Calculated properties

- P42/nmc ZrO2(100) on Pcca BiGaO3(001), fit 3: r2SCAN+rVV10 with HSE06 band edges valence band lineup (ZrO$_{2}$ measured from BiGaO$_{3}$) -0.644 eV, conduction band lineup (ZrO$_{2}$ measured from BiGaO$_{3}$) 2.11 eV
- hexagonal tungsten monocarbide (space group #187): r²SCAN density 15.61 g cm⁻³, energy above the convex hull of competing phases -172 meV per atom, cohesive energy of the solid 7.97 eV per atom, density of states at the Fermi energy 0.14 per eV per atom; vs experiment: density 15.5 g/cm³ (ceramic, typical value), cohesive energy 376 kcal/mol
- body-centered tetragonal In(101)/cubic C(111) Schottky contact: r2SCAN+rVV10 with HSE06 band edges (remark: this method failed a lab check: a barrier's change between two metals on one substrate) Schottky barrier to the conduction band 4.10 eV, Schottky barrier to the valence band 1.21 eV; vs experiment: In on C (diamond): Schottky barrier for holes 0.81 eV ((001) face, hydrogen-terminated surface, I-V)
- P-6m2 WN(10-10) on P42/mnm GeO2(100): r2SCAN+rVV10 (remark: this method failed a lab check: work of separation) work of separation W$_{sep}$ 1.36 J/m²
- cubic TbHg(111) grown on hexagonal AlN(0001)A, lattice match 3: r2SCAN+rVV10 shortest interfacial contact distance 2.20 angstrom, interfacial dipole -0.251 eV
- α-Al(100)/hexagonal MgTe(10$\bar{1}$0) Schottky contact, lattice match 3: r2SCAN+rVV10 with HSE06 band edges (remark: this method failed a lab check: a barrier's change between two metals on one substrate) Schottky barrier to the conduction band 1.59 eV, Schottky barrier to the valence band 1.52 eV
- PtSeTe/W$_{0.75}$Mo$_{0.25}$S$_{2}$ heterobilayer: HSE06 with r2SCAN's spin-orbit shift calculated bandgap of W0.75Mo0.25S2 2.05 eV, calculated bandgap of PtSeTe 1.13 eV
- In$_{2}$AsP(001) contacted by CaSi: r²SCAN interface energy E$_{int}$ -0.459 J/m²
- Hf$_{6}$ZnAl (space group #225): r²SCAN cell volume per atom 20 Å^3/atom
- cubic TmMg(110) grown on hexagonal AlN(11$\bar{2}$0): r2SCAN+rVV10 (remark: this method failed a lab check: work of separation) work of separation W$_{sep}$ 2.07 J/m²
- YU$_{2}$C$_{3}$ (space group #139): r²SCAN cell volume per atom 16 Å^3/atom
- orthorhombic Ni$_{3}$B(011) grown on cubic C(100), lattice match 2: r2SCAN+rVV10 shortest interfacial contact distance 1.62 angstrom, interfacial dipole -0.866 eV